Simulation summary

Formula & Case & Theory & Remark & Energy to move that N into the electrode [eV] \\
\hline
short-circuited RhAl(001)/Al0.67Sc0.33N(0001)/RhAl(001) capacitor with a wurtzite film and Rh-terminated electrodes & 8 cation planes thick, ordered alloy with zigzag chains of the rarer cation, CsCl-type RhAl strained to fit the film, abrupt single-domain model, polarized from bottom to top, with one N moved from the film's outermost layer into the electrode at the bottom interface, one per 83 Å², neutral cell & PBEsol on r2SCAN+rVV10 geometries & not checked against measurements; the electrode is strained by up to 5.3% & 3.27 \\